Simulation summary

Within HSE06 on r2SCAN+rVV10 geometries, the Mg_Ti–V_O defect dipole at a (100) 180° ferroelectric domain wall in tetragonal PbTiO₃ (with a and b clamped to SrTiO3, charge 0, defect at (0.5, 0.5, 0.5) and (0.5, 0.5, 0) of the non-polar parent's cell, one defect per 65 Å² of wall) (remark: not checked against measurements; the defect partly reverses its neighbours) is found to have an E_bind (defect–wall, positive when attractive) of 0.088 eV and an absolute energy difference between the two domains of 0.262 eV.

K in place of Li at the 180° domain wall on (11-20) in R3c LiNbO3 (the Y wall, charge 0, defect at (0.25, 0.25, 0.25) of the non-polar parent's rhombohedral cell, one defect per 82 Å² of wall) was studied in PBEsol on r2SCAN+rVV10 geometries (remark: not checked against measurements), where its E_bind (defect–wall, positive when attractive) equals 0.107 eV and its absolute energy difference between the two domains equals 0.001 eV.

Mn substituting for Ti at the 180° domain wall on (100) in tetragonal BaTiO₃ (with a and b clamped to SrTiO3, charge 0, defect at (0.5, 0.5, 0.5) of the non-polar parent's cell, one defect per 65 Å² of wall) was studied in PBEsol on r2SCAN+rVV10 geometries (remark: not checked against measurements), where its E_bind (defect–wall, positive when attractive) equals 0.013 eV and its absolute energy difference between the two domains equals 0.000 eV.

Hf in place of Al at the 180° domain wall on (10-10) in wurtzite AlN (the zigzag inversion boundary IDB*, at +4% biaxial strain across the polar axis, charge +1, one defect per 94 Å² of wall) was studied in LDA on r2SCAN+rVV10 geometries (remark: not checked against measurements; uncorrected for its images' field, which can attract the wall), where its E_bind (defect–wall, positive when attractive) equals 0.122 eV and its absolute energy difference between the two domains equals 0.000 eV.

Be-for-Al substitution at the (112̄0) 180° domain wall of wurtzite-structure AlN (the armchair inversion boundary, charge -1, one defect per 107 Å² of wall) was studied in r2SCAN+rVV10 (remark: not checked against measurements; uncorrected for its images' field, which can attract the wall), where its E_bind (defect–wall, positive when attractive) equals 0.127 eV and its absolute energy difference between the two domains equals 0.000 eV.

Within LDA on r2SCAN+rVV10 geometries, Ge impurity replacing Zr at the 180° DW on (010) in the polar o-phase (Pca2_1) of ZrO₂ (with the tetragonal pattern kept and the polar layers in register, charge 0, defect at (0, 0, 0) of the non-polar parent's cell, one defect per 54 Å² of wall) (remark: not checked against measurements; the wall slides freely from some places) is found to have an E_bind (defect–wall, positive when attractive) of 0.639 eV.

O-for-N substitution at the (213̄0) 180° domain wall of wurtzite-structure AlN (an IDB* with a kink every 2½ cells, whose step moves those kinks, at -2% biaxial strain across the polar axis, charge +1, one defect per 81 Å² of wall) was studied in r2SCAN on r2SCAN+rVV10 geometries (remark: not checked against measurements; uncorrected for its images' field, which can attract the wall), where its E_bind (defect–wall, positive when attractive) equals 0.161 eV and its absolute energy difference between the two domains equals 0.000 eV.

Within r2SCAN on r2SCAN+rVV10 geometries, paired La_Hf and V_O at the 180° DW on (010) in o-Hf₀.₅Zr₀.₅O₂ (Pca2_1) (with the tetragonal pattern reversed and the polar layers in register, which is locally Pbca, cations ordered in planes that alternate along c, charge +1, defect at (0, 0, 0) and (-0.25, -0.25, -0.25) of the non-polar parent's cell, 3-fold O site, one defect per 53 Å² of wall) (remark: not checked against measurements; uncorrected for its images' field, which can attract the wall) is found to have an E_bind (defect–wall, positive when attractive) of -0.020 eV and an absolute energy difference between the two domains of 1.283 eV.